Calculated properties

## monoclinic Rb3KZn2Pb2 in Pm, monoclinic
r²SCAN results
energy above hull: 9 meV/atom
cohesive energy: 1.66 eV/atom
density: 4.41 g/cm³
formation energy with spin-orbit coupling: -0.216 eV/atom